Computed values

Task: estimate the DFT-r2SCAN result for B12 Ba1 Sr1 in Fm-3m.
Answer: 5d-projected local density of states at the Fermi level per eV per barium atom 0.014, 4d-projected local density of states at the Fermi level per eV per strontium atom 0.012 and 2p-projected local density of states at the Fermi level per eV per boron atom 0.008

Q: What does DFT-r2SCAN give for Al12 Ga1 Y4 in Im-3m?
A: The 4d-projected local density of states at the Fermi level per eV per yttrium atom is 0.50, the 4s-projected local density of states at the Fermi level per eV per gallium atom is 0.11, the 4p-projected local density of states at the Fermi level per eV per gallium atom is 0.053 and the 3p-projected local density of states at the Fermi level per eV per aluminum atom is 0.24.

Task: estimate the DFT-r2SCAN result for Si4 V3 Zr2 in P2_1/c.
Answer: 4d-projected local density of states at the Fermi level per eV per zirconium atom 0.40, 3d-projected local density of states at the Fermi level per eV per vanadium atom 0.98 and 3p-projected local density of states at the Fermi level per eV per silicon atom 0.070

Q: What does DFT-r2SCAN give for B1 Ru2 Sn2 Sr1 in P4/mmm?
A: The 4d-projected local density of states at the Fermi level per eV per strontium atom is 0.45, the 4d-projected local density of states at the Fermi level per eV per ruthenium atom is 0.39, the 5s-projected local density of states at the Fermi level per eV per tin atom is 0.030, the 5p-projected local density of states at the Fermi level per eV per tin atom is 0.25 and the 2p-projected local density of states at the Fermi level per eV per boron atom is 0.042.

Task: estimate the DFT-r2SCAN result for Ba4 Ga3 Zn1 in Pmm2.
Answer: 5d-projected local density of states at the Fermi level per eV per barium atom 0.86, 3d-projected local density of states at the Fermi level per eV per zinc atom 0.011, 4s-projected local density of states at the Fermi level per eV per gallium atom 0.022 and 4p-projected local density of states at the Fermi level per eV per gallium atom 0.67

Q: What does DFT-r2SCAN give for B2 Ir2 Ni1 Y1 in Cmmm?
A: The 4d-projected local density of states at the Fermi level per eV per yttrium atom is 0.22, the 3d-projected local density of states at the Fermi level per eV per nickel atom is 0.22, the 5d-projected local density of states at the Fermi level per eV per iridium atom is 0.39 and the 2p-projected local density of states at the Fermi level per eV per boron atom is 0.15.

Q: What does DFT-r2SCAN give for Ti2FePdCu2Al2 in P-4m2?
A: The 3d-projected local density of states at the Fermi level per eV per titanium atom is 1.30, the 3d-projected local density of states at the Fermi level per eV per iron atom is 0.40, the 4d-projected local density of states at the Fermi level per eV per palladium atom is 0.20, the 3d-projected local density of states at the Fermi level per eV per copper atom is 0.23 and the 3p-projected local density of states at the Fermi level per eV per aluminum atom is 0.34.

Q: What does DFT-r2SCAN give for Ti1 W2 in P-3m1?
A: The 3d-projected local density of states at the Fermi level per eV per titanium atom is 1.05 and the 5d-projected local density of states at the Fermi level per eV per tungsten atom is 0.43.